| compound | symmetry | theory | ΔEf [eV atom⁻¹] |
|---|---|---|---|
| TiIrGe | Pnma, orthorhombic | r2SCAN | -0.78 |
| CaMgAsN3 | Cc | HSE06 | -0.59 |
| ErRh₃Ge₂ | Imma, orthorhombic | r2SCAN | -0.88 |
| Cs₃Ti₈O₈N₄ | P-3m1, trigonal | r2SCAN | -2.45 |